Simulation summary

## Zn3S2Se (No. 156), (11-20) in-plane biaxial strain of +1.2%
HSE06@PBE results
calculated smallest direct gap: 2.277 eV

## La2NiZnO6 (R-3), +3% uniaxial strain along [0001], other dimensions held
HSE results
calculated smallest direct gap: 2.531 eV

## Zn2Hg2PbS5 (No. 44)
GGA-PBEsol results
calculated smallest direct gap: 1.513 eV

## BiSc3O6 (No. 146), uniaxial [0001] strain of +1.5%, laterally clamped
HSE results
calculated smallest direct gap: 4.260 eV

## SnZn2GeO6 (No. 146)
GW (G0W0@PBE) results
calculated smallest direct gap: 3.070 eV

## GeS2 (Ibam), +1.2% biaxial strain in the (001) plane
rVV10 results
calculated smallest direct gap: 1.705 eV

## Zn2Cd2S3Se (No. 156)
PBE+U results
calculated smallest direct gap: 0.864 eV

## Sn2LaKO6 (No. 123), P = 2.5 GPa
HSE06@PBE results
calculated smallest direct gap: 3.510 eV

## B2NP (No. 8), (001) in-plane biaxial strain of +0.75%
HSE06@PBE results
calculated smallest direct gap: 1.979 eV

## AlScN2 (No. 12)
GW (G0W0@PBE) results
calculated smallest direct gap: 2.992 eV

## Cd2SeTe (No. 156)
PBE+D3(BJ) results
calculated smallest direct gap: 0.193 eV

## rutile SnO2, +1% [100] uniaxial strain
GGA-PBEsol results
calculated smallest direct gap: 0.865 eV
experimental value: unstrained SnO2 (P42/mnm): band gap 3.5 eV (approximate)